Computed values

crystal, space group, case, theory, remark, result, experiment
WF6 on θ-TaN(0001) with a full NH layer in place of the next N layer, -, "coverage 1.12 per nm², intact", r2SCAN+rVV10, not checked against measurements; the program warned about an electronic state; an idealized termination, "energy of adsorption, negative when adsorption is favorable -1.00 eV", -
monoclinic indium aluminum nitride InAl₇N₈, "Cm, #8", "erbium on the indium site, atomically ordered alloy", r2SCAN with HSE06 band edges + a polaron self-interaction correction, the host's gap may be too narrow; 4f levels left out, (0/+1) CTL above the VBM 0.54 eV; donor ionization energy (0/+1) 4.00 eV, -
"Si(111), with one H on each top Si atom, after replacing 5.2 H per nm² by F", -, "removal of one surface atom as SiF4(g), 1.15 nm² cell", r2SCAN+rVV10, not checked against measurements; an upper bound, "lowest removal energy found among the sites, with any ligands supplied by the surface 4.99 eV", -
In-Zn-O in the amorphous phase (In:Zn at. ratio 1:2), -, "Zn atom (neighbours O at 1.93, 2.03, 2.05 and 2.10 Å; H at 1.76 Å; nearest metal In at 3.02 Å; 1.76 Å from the defect) at interstitial H (charge 0; as H on metal; nearest metals Zn at 1.8 Å, Zn at 1.8 Å, In at 3.0 Å, In at 3.1 Å and Zn at 3.2 Å)", r²SCAN, a learned potential made the glass; the structure isn't a minimum in HSE06; the isotropic part lacks core polarization; this form is never the stable one in HSE06, isotropic ⁶⁷Zn hyperfine coupling constant -35.1 MHz; zinc-67 principal hyperfine parameter A of smallest magnitude -20.9 MHz; ⁶⁷Zn hyperfine principal value (intermediate in magnitude) -34.1 MHz; ⁶⁷Zn hyperfine coupling Azz (largest-magnitude principal value) -50.4 MHz, -
MoOBr2* dissociation to MoOBr* + Br* over the hexagonal MoSi2(10-11) surface with Si termination, -, -, optB88-vdW//rev-vdW-DF2, this method puts whole depositions too far uphill; the surface itself rearranges, reaction energy at infinite separation of the adsorbed species -0.07 eV, -
vitreous Al2O3, -, "reaction Al-O + CH3OH → Al-OCH3 + H-O of one molecule with one Al-O bond, at one 1.73 Å bond picked for a low transition state, with the attacked Al bonded to 4 O, and the leaving O to 3 Al at angles of 127° and 134° to the bond", r2SCAN+rVV10, a learned potential made the glass; other bonds change too; the attacked bond doesn't fully break; includes a lasting rearrangement of the glass, "zero-point energy (ZPE) contribution to the transition state energy, referenced to the isolated molecule and the empty glass 0.04 eV; zero-point contribution to the energy of reaction (referenced to the isolated molecule and pristine glass) 0.14 eV", -
cyclo-CCCH2CHCCHCH2CH adsorbed on Ir(111), -, -, r2SCAN+rVV10//rev-vdW-DF2, the same calculation in rev-vdW-DF2 missed its lab check, "E_f (vs. CH4(g), H2(g)) 7.92 eV", -
"amorphous multicomponent oxide with In, Ga and Zn cations in a mole ratio of 2:3:1", -, "H atom (neighbours Ga at 1.57 Å (which has 3 O); nearest O at 2.49 and 2.64 Å) at an O vacancy holding one H (charge 0; as H on metal; the missing O was bonded to 1 In and 2 Ga; nearest metals In at 2.0 Å, Zn at 2.2 Å, In at 3.1 Å, Ga at 3.2 Å and Ga at 3.2 Å)", LAK on r2SCAN geometries, a learned potential made the glass; this form is never the stable one in HSE06, s-orbital spin population in the atom's PAW sphere 0.001 electrons, -
clean Si0.5Ge0.5(001)-(2×1) strained to Si (−2.0%), -, "reaction BH3(g) → BH2* + H* (dissociative adsorption) at the two atoms of one dimer (bare Ge and bare Ge), 2.36 nm² cell", RPBE//r2SCAN+rVV10, r2SCAN+rVV10 missed its lab check on barriers; one random arrangement of the alloy, activation energy from the adsorbed state 0.20 eV; ETS relative to separated reactants -0.66 eV; reverse reaction barrier 0.12 eV, -
clean anatase-TiO2(101) slab, -, "surface Ti atom (bonded to 5 O, and to Cl of the adsorbate; 0.7 Å below the adsorbate-free surface's top heavy atom; one of 3 alike) beside the adsorbed product of the step MoO2Cl* → MoO2* + Cl* (earlier: MoO2Cl2 dissociates at its bond to Cl), coverage 0.86 per nm²", r2SCAN+rVV10, the product may have lower forms, distance from Ti to its nearest bonded O neighbour 1.89 Å; largest bonded Ti–O distance 2.02 Å; Ti–Cl bond length to the adsorbate 2.44 Å, -
amorphous-phase In2O3, -, "In atom (bonded to 5 O; to 6 O without the defect; 2.33 Å from the defect) at an O vacancy (charge +2; the missing O was bonded to 3 In; nearest metals In at 2.1 Å, In at 2.1 Å, In at 2.3 Å, In at 3.5 Å and In at 3.6 Å)", r²SCAN, "such values missed their lab check, which had only other elements; a learned potential made the glass; includes a lasting rearrangement of the glass", C_Q (e²qQ/h) of ¹¹⁵In 119 MHz; electric field gradient asymmetry parameter 0.61, -
one H2 molecule on free-standing monolayer 1H-WS2 with one S vacancy in the upper face, -, -, r2SCAN+rVV10, "r2SCAN+rVV10 missed its lab check on the few such cases measured; one such state, which may not be the lowest", energy relative to the free gas (dissociated and chemisorbed) -0.31 eV, -
MgGa2, Pbam, "r2SCAN structure, axes c < a < b", r2SCAN + Boltzmann transport with a constant relaxation time, this method missed its lab check on Hall coefficients for a constant mean free path; so anisotropic that a polycrystal's value can lie far from the mean, ordinary Hall effect (OHE) coefficient in a weak a-axis magnetic field at 295 K (negative for electrons) 1.53 ×10⁻¹⁰ m³/C; ordinary low-field Hall coefficient RH for B ∥ b at 295 K (negative for electrons) -0.148 ×10⁻¹⁰ m³/C; ordinary part of the weak-field Hall coefficient at 295 K for H//c (RH < 0 if electron-like) 8.49 ×10⁻¹⁰ m³/C; directional mean of the ordinary Hall coefficient for ωcτ ≪ 1 at 295 K (RH < 0 for electrons) 3.29 ×10⁻¹⁰ m³/C, -
amorphous-phase InGaZnO4, -, "In atom (bonded to 5 O; 2.98 Å from the defect) at an O vacancy (charge +2; the missing O was bonded to 1 In, 1 Ga and 1 Zn; nearest metals In at 2.1 Å, Ga at 2.3 Å, Zn at 2.4 Å, In at 3.0 Å and In at 3.4 Å)", r²SCAN, "such values missed their lab check, which had only other elements; a learned potential made the glass", C_Q (e²qQ/h) of ¹¹⁵In 236 MHz; electric field gradient asymmetry parameter 0.76, -
wurtzite GaN, P63mc, "Si on Ga's site next to interstitial N, charge 0, Cs symmetry, local vibrational mode: the highest of 11", HSE06 at r2SCAN's lattice, -, harmonic frequency ω 1201 cm⁻¹, -
antipolar Pbca phase of Hf0.5Zr0.5O2 with Ca substituted on 3.12% of the cation sites and 1.56% of the O sites vacant for charge compensation, -, "clamped to the polar phase's (001) plane at 0% biaxial strain, in its own lowest orientation, one quasi-random Zr16Hf15CaO63 cell", r2SCAN+rVV10, not checked against measurements, shortest pseudocubic lattice parameter 5.045 Å; intermediate pseudocubic lattice parameter 5.076 Å; length of the longest pseudocubic cell edge 5.253 Å, -
the gas-phase dissociation TiCl4(NMe3)⁻ → TiCl4⁻ + NMe3, -, -, ωB97M-V//ωB97X-D3(BJ), not checked against measurements; far from the other functionals, dissociation energy D_0 0.51 eV, -
Ni2Si (0 1 1), Pnma, "outer planes as cut: Si2/Si2/Ni2/Ni2 at depths of 0.0/0.9/1.1/1.9 Å, axes: 5.0 × 3.7 × 7.0 Å", RPBE//rev-vdW-DF2, not checked against measurements, work function φ 4.74 eV, Ni2Si (Pnma): work function = 4.94 eV
isolated neutral He–Cs diatomic system, -, "lowest electronic state found, spin-unrestricted", scalar-relativistic r2SCAN, -, Nα − Nβ at R = 0.45 Å 1; Nα − Nβ at R = 0.5 Å 1; Nα − Nβ at R = 0.6 Å 1; Nα − Nβ at R = 0.7 Å 1; Nα − Nβ at R = 0.8 Å 1; Nα − Nβ at R = 0.9 Å 1, -
gas-phase reaction PH2(vinyl) → PH + C2H4, -, -, transition-state theory on CCSD(T)//PBE0-D3(BJ), not checked against measurements; the products need a change of spin, log10 k_uni (s⁻¹) in the high-pressure limit at 200 °C -9.4; log10 k_uni (s⁻¹) in the high-pressure limit at 300 °C -5.4; log10 k_uni (s⁻¹) in the high-pressure limit at 400 °C -2.6, -
substitutional Y on the Hf site at the 90° head-to-tail (011) domain wall of orthorhombic Pca2_1 Hf0.5Zr0.5O2, -, "a twin that exchanges b and c, by the operation (a,c,b), cations ordered in planes that alternate along a, charge -1, defect at (0, 0, 0) of the non-polar parent's cell, one defect per 75 Å² of wall", PBEsol on r2SCAN+rVV10 geometries, "not checked against measurements; the periodic cell distorts the wall's potential step; uncorrected for its images' field, which can attract the wall", absolute domain-to-domain energy difference of the defect 0.001 eV, -
"amorphous multicomponent oxide with In, Ga and Zn cations in a mole ratio of 2:1:1", -, "Zn atom (bonded to 4 O; 3.79 Å from the defect) at an O vacancy (charge 0; the missing O was bonded to 1 Ga and 2 Zn; nearest metals Ga at 1.6 Å, Zn at 1.6 Å, Zn at 2.8 Å, Zn at 3.0 Å and Zn at 3.3 Å)", r²SCAN, such values missed their lab check; a learned potential made the glass, nuclear quadrupole coupling constant C_Q of ⁶⁷Zn 20.4 MHz; electric field gradient asymmetry parameter 0.50, -
gas-phase dissociation Al2Me6 → AlMe3 + AlMe3, -, -, ωB97M-V//ωB97X-D3(BJ), not checked against measurements, dissociation energy at 0 K 0.85 eV, -
clean Cu(100), -, "ordered monolayer of the carboxylic acid C12H24O2 (R-COOH → RCOO* + ½ H2, R = undecyl)", r2SCAN+rVV10 on rev-vdW-DF2 geometries, this kind of calculation missed its lab check, "energetically most favorable coverage on a per-molecule basis (out of 3.94, 4.51 and 5.26) 3.94 molecules/nm²", -